First-principles data

r2SCAN+rVV10 run on Cd3BeSe4 (P-43m), (110) surface finished: semilocal electron affinity = 4.46 eV, semilocal ionisation energy = 6.08 eV
r²SCAN run on orthorhombic ScGe3 (#63) finished: energy of formation = -0.38 eV/atom
r2SCAN+rVV10 run on Cs2V3Sn2Sb3 (R-3m) finished: density = 6.03 g/cm³, energy above competing phases = 55 meV/atom, cohesive energy = 3.50 eV/atom, states at Fermi level = 0.24 per eV per atom
r²SCAN run on LaRh (P63/mmc), (21-30) surface (remark: perhaps lowered by a distortion) finished: surface energy = 0.45 J/m2